DFT results

* FrAg$_{2}$CuSe$_{2}$ (space group C2/m, #12), Mg incorporated on the Ag sublattice, 1 in every 8 substituted: r2SCAN meta-GGA (remark: doubtful: the moment doesn't fit the electron count, so bands are partly filled on this k-mesh) net spin magnetic moment per cell 0.890 μ_B, highest spin magnetic moment among all atomic sites 0.096 μ_B
* InAl3As4 (space group I212121), neutral As vacancy (next to 4 Al), 32-atom cell: r2SCAN meta-GGA (remark: doubtful) net spin magnetic moment per cell 0.333 μ_B, highest spin magnetic moment among all atomic sites 0.054 μ_B
* Cu$_{2}$HfBr$_{6}$ (space group R$\bar{3}$, #148), neutral vacant Hf site, 36-atom host supercell: DFT-LDA net spin magnetic moment per cell 3.994 μ_B, highest spin magnetic moment among all atomic sites 0.303 μ_B
* Al$_{7}$P$_{4}$As$_{2}$Sb (space group R3m, #160), neutral vacant P site (site 3 of 4), 56-atom host supercell: AM05 (remark: doubtful) net spin magnetic moment per cell 0.323 μ_B, highest spin magnetic moment among all atomic sites 0.018 μ_B
* BaGa$_{4}$O$_{7}$ (space group Pmn2$_{1}$, #31), Zn incorporated on the Ga sublattice (site 2 of 2), 1 in every 16 substituted: r²SCAN+rVV10 net spin magnetic moment per cell 1 μ_B, highest spin magnetic moment among all atomic sites 0.301 μ_B
* K2LiAlH6 (space group Fm-3m), Co substituting for Li, 1 in 4: WC net spin magnetic moment per cell 2 μ_B, highest spin magnetic moment among all atomic sites 1.660 μ_B
* Sr$_{2}$SnO$_{4}$ (space group Pbam, #55), neutral vacant Sr site, 28-atom host supercell: r2SCAN meta-GGA net spin magnetic moment per cell 2 μ_B, highest spin magnetic moment among all atomic sites 0.536 μ_B
* GaAl$_{4}$As$_{2}$Sb$_{3}$ (space group R3m, #160), Zn incorporated on the Ga sublattice, dopant: Zn, 25%: PBEsol+U (remark: doubtful: the moment doesn't fit the electron count, so bands are partly filled on this k-mesh) net spin magnetic moment per cell 0.530 μ_B, highest spin magnetic moment among all atomic sites 0.044 μ_B
* M'-YTaO$_{4}$, Nb incorporated on the Y sublattice, 1 in every 4 substituted: r2SCAN meta-GGA net spin magnetic moment per cell 2 μ_B
* MnAlF$_{5}$ (space group Cmcm, #63), Li incorporated on the Mn sublattice, 1 in every 6 substituted: r2SCAN meta-GGA net spin magnetic moment per cell 24 μ_B, highest spin magnetic moment among all atomic sites 4.256 μ_B
* BaZrO3 (space group I4/mcm), Ta substituting for Zr, 1 in 8: WC (remark: doubtful) net spin magnetic moment per cell 0.001 μ_B, highest spin magnetic moment among all atomic sites 0.000 μ_B
* TiMnTe$_{4}$ (space group P$\bar{3}$m1, #164), Sn incorporated on the Ti sublattice, 1 in every 4 substituted: TASK (remark: doubtful) net spin magnetic moment per cell 11.8 μ_B